DFT results

Calculations on Mo2NiSi2 in P4/mbm with DFT (PBEsol) yield a density of electronic states g(E) within roughly 0.2 eV on either side of the Fermi level of 0.616 states/eV per atom, a Voigt–Reuss–Hill shear modulus of 96.72 GPa, a Hill-averaged Young's modulus of 255.3 GPa, a c11 of 342.6 GPa, a c12 of 150.5 GPa and a c13 of 210.6 GPa.

Calculations on tetragonal MgHgSe2 in P-4m2 (+2.4% biaxial strain parallel to (001)) with HSE06 hybrid DFT yield a theoretical Eg of 1.48 eV.